Crystal & Space group & Theory & Seebeck coefficient α at 600 K without doping [μV/K] & Seebeck coefficient α at 900 K without doping [μV/K] \\
\hline
ordered AlSb0.75As0.25 & P-43m, cubic & HSE06+SOC & -367 & -224 \\